LAK on r2SCAN geometries gives an O atom (bonded to 2 In and 2 Zn; 2.95 Å from the defect) at an O vacancy holding one H (charge -1; as H on metal; the missing O was bonded to 1 In and 2 Ga; nearest metals Ga at 1.6 Å, In at 2.3 Å, Ga at 2.6 Å, Zn at 3.5 Å and Ga at 3.5 Å) in low-density a-InGaZnO4 model with ρ = 5.53 g·cm⁻³ (remark: such values missed their lab check; a learned potential made the glass; metals trap two of the electrons, and in HSE06 such forms are almost never as stable as charge +1; includes a lasting rearrangement of the glass) a ¹⁷O quadrupole coupling constant (C_Q) of -3.86 MHz.
transition-state theory on optB88-vdW//r2SCAN+rVV10 predicts that BCl3 adsorbed on amorphous SiO2 with 4.1 OH per 100 Å² of surface (surface cell area 1.45 nm², p = 10 Pa) (remark: not checked against measurements; one patch of a glass that a learned potential made; the slab has a lower form) has a log₁₀ of the equilibrium fractional surface coverage of the undissociated molecule at 250 °C, reactions excluded of -6.0.
r2SCAN+rVV10 predicts that HF/aminated m-HfO2(001) (3.8 μ-NH2 and 3.8 μ-OH per nm²) (molecular adsorbate, areal density 0.95 nm⁻²) (remark: the surface is metastable, as it has a lower form; at best metastable, as a reacted form is lower in r2SCAN+rVV10) has a shortest bond length between an H atom of the adsorbate and an Hf atom of the surface of 2.75 Å, a shortest H···O hydrogen-bond distance (adsorbate F-H donor) of 1.56 Å and a largest adsorption-induced change in F-H bond length of 0.046 Å.
scalar-relativistic r2SCAN predicts that an isolated Cl⁰–Cl⁰ atom pair (unrestricted formalism, lowest electronic state obtained) has a spin-squared expectation value ⟨S²⟩ at 1 Å of 0.00, a spin-squared expectation value ⟨S²⟩ at 1.1 Å of 0.00, a spin-squared expectation value ⟨S²⟩ at 1.2 Å of 0.00, a spin-squared expectation value ⟨S²⟩ at 1.3 Å of 0.00, a spin-squared expectation value ⟨S²⟩ at 1.4 Å of 0.00 and a spin-squared expectation value ⟨S²⟩ at 1.5 Å of 0.00.
r2SCAN + T-matrix and Boltzmann transport gives Te on Si's site in diamond cubic Si [Fd-3m] (charge +1, 1 unpaired electron, no free-carrier scattering, 1e20 defects/cm³) (remark: this method missed its lab check on dopants that give free carriers; leaves out scattering by the defect's spin or reorientation; sensitive to a small gap between the defect's levels) a ⟨τph-def⁻¹⟩ at 1 THz (IFC perturbation only) of 0.20 ns⁻¹, a ⟨τph-def⁻¹⟩ at 1.5 THz (IFC perturbation only) of 1.2 ns⁻¹, a ⟨τph-def⁻¹⟩ at 2 THz (IFC perturbation only) of 4.8 ns⁻¹, a ⟨τph-def⁻¹⟩ at 3 THz (IFC perturbation only) of 99 ns⁻¹, a ⟨τph-def⁻¹⟩ at 4 THz (IFC perturbation only) of 120 ns⁻¹ and a ⟨τph-def⁻¹⟩ at 6 THz (IFC perturbation only) of 69 ns⁻¹.
rev-vdW-DF2 predicts that RuCl2(CO)3* + AlH2* → RuCl(CO)3* + AlH2Cl* on Ru(0001) (remark: this method puts whole depositions too far uphill) has a reaction energy E_rxn, non-interacting separate adsorbates of -1.19 eV.
HSE06-D3(BJ)//r2SCAN+rVV10 gives the reaction O-[C10H23Si]* + MoCl5 → O-MoCl4* + [C10H23Si]Cl at a full inhibitor layer of (dimethylamino)dimethyl(octyl)silane (bound by SiMe2(nOct)(NMe2) + H* → SiC10H23* + C2H7N; 2.7 per nm²), less one molecule per cell, on amorphous Al2O3 with 7.2 OH per nm² (1.11 nm² cell) (remark: not checked against measurements; an unconfirmed saddle; energies may be too low, as the slab itself rearranged; one patch of a glass that a learned potential made; the slab has a lower form) an ETS relative to the separated reactants of 0.04 eV and an activation barrier from the adsorbed state of 1.04 eV.